Calculated properties

When CrNb4Se8 (P6_3/mmc) (double counting: fixed, kelvin: 600) is calculated with r²SCAN+DMFT at 600 K with a fixed double counting, paramagnetic, the paramagnet's gap by DMFT is 0.0 eV, the paramagnet's largest lasting local moment along one axis by DMFT is 3.05 μB and the largest instantaneous local moment along one axis by DMFT is 3.32 μB.
We ran PBEsol+DMFT at 600 K with a fixed double counting, paramagnetic on VMnC (Pmn21) (double counting: fixed, bands: pbesol, kelvin: 600) and found that its paramagnet's gap by DMFT is 0.0 eV, its mass enhancement by DMFT is 1.70, its electronic heat capacity coefficient γ by DMFT, per formula unit is 13.7 mJ/(mol K²), its paramagnet's largest lasting local moment along one axis by DMFT is 0.86 μB and its largest instantaneous local moment along one axis by DMFT is 2.20 μB.
We ran PBEsol+DMFT at 600 K with a fixed double counting, paramagnetic on Fe2TiGa (Fm-3m) (double counting: fixed, bands: pbesol, kelvin: 600) and found that its paramagnet's gap by DMFT is 0.0 eV, its mass enhancement by DMFT is 1.70, its electronic heat capacity coefficient γ by DMFT, per formula unit is 22.8 mJ/(mol K²), its paramagnet's largest lasting local moment along one axis by DMFT is 0.59 μB and its largest instantaneous local moment along one axis by DMFT is 1.85 μB.
We ran PBEsol+DMFT at 600 K with a fixed double counting, paramagnetic on Zr5Co5Bi3 (R3m) (double counting: fixed, bands: pbesol, kelvin: 600) and found that its paramagnet's gap by DMFT is 0.0 eV, its paramagnet's largest lasting local moment along one axis by DMFT is 0.98 μB and its largest instantaneous local moment along one axis by DMFT is 1.56 μB.